Computed values

Compound & Space group & System & Theory & Volume [Å³ per atom] \\
\hline
CaIr2In2 & I4/mmm & +1% strain applied along the [001] axis & DFT-PBEsol & 21 \\